Simulation summary

## Ag2HfSeO6 [#225]
PET-OMat-S+D3(BJ) (machine-learned potential) results
remark: without LO-TO splitting
highest zone-center phonon: 833 cm-1

## PdNiPtSi2 [#26], biaxial ε∥ = +1.2%, (100) plane
SevenNet-0 (machine-learned potential) results
remark: doubtful: it relaxed to a cell whose proportions differ from the given one's by over 8%
volume: 14 Å³/atom